Simulation summary

Compound & Symmetry & Case & observed & Theory & Remark & Result \\
\hline
TaTiO$_4$ & P2/c & - & - & OFR2 & doubtful: it includes the strain energy of another functional's geometry & formation enthalpy -2.98 eV atom⁻¹ \\
germanium oxide (GeO$_2$) & C2/m & (001) face, 19.6 Å film & bulk GeO2 (rutile, P42/mnm): band gap = 4.68 eV & HSE06 & - & theoretical min. direct gap 4.567 eV \\
Bi$_3$GaAg$_3$S$_8$ & R$\bar{3}$m & neutral Ag$_\text{S}$ center (6-fold site), 30-atom cell, from the pure elements & - & HSE06 & doubtful: it includes the strain energy of another functional's geometry & ΔE$_f$ 1.02 eV \\
TiZr$_2$S$_6$ & - & 2D sheet & - & r2SCAN & - & conduction band minimum below the vacuum level 5.62 eV \\
Ni$_5$Pt$_2$Fe$_5$ & C2/m & - & - & BEEF-vdW & doubtful: it includes the strain energy of another functional's geometry & formation enthalpy -0.07 eV atom⁻¹ \\
AlCa$_3$O & Pm$\bar{3}$m & - & - & LDA+U & - & density of electronic states g(E) within roughly 0.4 eV on either side of the Fermi level 0.583 states/eV per atom \\
WRbCl$_6$(11$\bar{2}$0) surface & R$\bar{3}$m & 14.2 Å film & - & PBEsol & - & surface energy γ 0.04 J/m² \\
Cu$_2$Co$_5$Ru & P$\bar{6}$m2 & - & - & AM05 & - & density of electronic states g(E) within roughly 0.4 eV on either side of the Fermi level 1.041 states/eV per atom; spin polarisation near the Fermi level -30.96 %; highest spin magnetic moment among all atomic sites 1.561 Bohr magnetons \\
MgMn2Cl6 & C2/m & sheet, 2 layers & - & HISS & not the ground state & theoretical E$_{gap}$ 5.76 eV \\
Ti5Ni3 & P4/mmm & (110) surface, 4.2 Å film & - & HISS & - & density of electronic states g(E) within roughly 0.2 eV on either side of the Fermi level 0.474 states/eV per atom \\
Cs2Sb2Al2O7 & P-3m1 & - & - & revM11 & - & theoretical largest spacing between adjacent energy levels near the Fermi level 9.787 eV; theoretical electronic gap between occupied and empty levels 9.787 eV \\
BaGa2Al4 & Cmmm & (100) surface, 9.0 Å film & - & PBEsol & - & work function Φ 3.57 eV \\
Al$_3$B$_3$N$_3$SbP$_2$ & P31m & - & - & MACE-MPA-0 (machine-learned potential) & - & formation enthalpy -0.55 eV atom⁻¹ \\
Rh$_3$Ti$_2$ & - & (001)-oriented slab, about 8 Å thick, with Co for the outermost Rh & - & MS0 & doubtful & magnetization M 0.26 μB/atom \\
BaCs$_2$I$_4$ & C2/m & neutral V$_\text{Cs}$ center, 28-atom cell, from the pure elements & - & SevenNet-0 (machine-learned potential) & - & ΔE$_f$ 2.50 eV \\
CaAu5GaGe & Imm2 & - & - & PBEsol & - & volume 19.2 Å^3/atom \\
Mg$_3$SSe$_2$(100) surface & Immm & 5.7 Å film & - & LDA & doubtful: it includes the strain energy of another functional's geometry & surface energy γ 1.09 J/m² \\
Rh2In3 & P-3m1 & (0001) surface, 16.4 Å film & - & r2SCAN & - & work function Φ 4.36 eV \\
HfVMo14 & Cmmm & neutral Mo vacancy (site 2 of 6), 32-atom cell & - & r²SCAN+D3(BJ)-ATM & - & density of electronic states g(E) within roughly 0.4 eV on either side of the Fermi level 0.637 states/eV per atom \\
InCu$_3$ & C2/m & Ga$_\text{In}$ center, 1 in 8 & - & PBEsol & - & substitution energy E$_{sub}$ -0.46 eV \\
monoclinic TaBiBa$_2$O$_6$ & - & Ge$_\text{Ta}$ center, 1 in 4 & - & r2SCAN & - & highest spin magnetic moment among all atomic sites 0.053 Bohr magnetons \\
pyrochlore V$_2$Y$_2$O$_7$ & - & Ta$_\text{V}$ center, 1 in 8 & - & r2SCAN & - & lattice parameter a 10.05 Å; ⟨d$_{NN}$⟩ (dopant site, 6-fold coordination) 1.977 Å; lattice volume change on a per-atom basis 1.663 % \\
Y2Ir3Rh & R-3m & - & - & r2SCAN & - & formation enthalpy -0.86 eV atom⁻¹ \\
SbBO3 & P-1 & sheet, 2 layers & - & HSE06+D3(BJ) & - & theoretical E$_{gap}$ 4.34 eV \\